Cl on O's site in amorphous InGaZnO4 (mean over sites, Fermi level at the valence band's top, against Cl2 molecules and O2 molecules) was studied in HSE (remark: this method failed its lab check; a learned potential made the glass), where its formation energy E^f[X^q] at q = +1 equals -0.44 eV.

Within r²SCAN, the point defect Zn$_{i}$ in melt-quenched amorphous Al$_{2}$O$_{3}$ (averaged over sites, E$_{F}$ = E$_{VBM}$, μ_Zn from hcp Zn) (remark: the same calculation in HSE06 failed its lab check; a learned potential made the glass) is found to have a formation energy E^f[X^q] at q = +2 of -2.59 eV, a formation energy E^f[X^q] at q = +1 of 0.17 eV and a formation energy E^f[X^q] at q = 0 of 2.59 eV.